Simulation summary

HSE06 predicts that a (100)-oriented surface of tetragonal intermetallic AgCu [P4/nmm, #129] (8.5 Å thick film) (remark: doubtful: it includes the strain energy of another functional's geometry) has a γ_surf of 1.1 J/m².
PET-OMAD-S (machine-learned potential) gives the neutral W vacancy (V_W) in rhombohedral zinc tungsten fluoride ZnWF₆ [R3̄, #148] (32-site supercell, all Δμ = 0 relative to the elemental phases) a formation enthalpy of 0.9 eV.
PET-OMat-S (machine-learned potential) gives a (101̄0)-oriented surface of trigonal intermetallic FeCo₈Ni₃ [P3̄1m, #162] (11.1 Å thick film) a γ_surf of 2.5 J/m².
r2SCAN gives a (112̄0)-oriented surface of hexagonal intermetallic LaNi₂In [P6₃/mmc, #194] (11.0 Å thick film) an E_vac − EF of 3.5 eV.